Task: estimate the HSE result for the Wᵢ defect in IGZO (#160) (remark: the guest may have taken a host atom's site; this charge state isn't settled).
Answer: distance between W and its nearest neighbor O in the +6 charge state 1.79 angstrom, distance between W and its nearest neighbor O in the +5 charge state 1.80 angstrom and distance between W and its nearest neighbor O in the +4 charge state 1.84 angstrom

Q: What does HSE give for the Re(Si) defect in low quartz (silicon(IV) oxide) (net spin 1 μB at charge +2 and 2 μB at charge +1) (remark: such energies were too low in their lab check)?
A: The E_em for electron capture at q = +2 (vertical, if radiative) is 4.96 eV, the Franck-Condon photoionization energy for electron release from charge +1 is 7.51 eV, the vertical emission energy for radiative capture of a hole by the defect in charge state +1 is 0.31 eV and the vertical photoionisation energy for hole release from charge state +2 is 2.86 eV.